Computed values

## HgC₃N₂H₆Cl₂ [#70]
r2SCAN+rVV10 results
bulk modulus K: 17 GPa

## Ta₂Sb₄O₁₁(010) slab [#2]
r²SCAN results
remark: about 0.5 eV more on a face of like energy
IE (semilocal DFT): 6.08 eV
semilocal electron affinity χ = E_vac − E_C: 2.95 eV

## GaAlSe3 [Cc]
r2SCAN+rVV10 results
formation energy from the elements: -0.84 eV atom⁻¹

## V₂GeN(101̄2) slab [#194]
r²SCAN results
workfunction: 4.04 eV

## LaGaSe₂ [#166]
HSE results
computed E_g: 1.40 eV

## BaMnS₂ [#62]
r²SCAN results
formation energy from the elements: -1.81 eV atom⁻¹

## Ta₂V₃C₄ [#12]
r²SCAN results
crystal density: 9.76 g cm⁻³
E_hull (compound itself excluded from the hull): 88 meV/atom
E_coh: 7.30 eV atom⁻¹
D(E_F): 0.41 per eV per atom

## Mg₃Ga [#221]
r²SCAN results
net magnetic moment μ: 0.00 μB per atom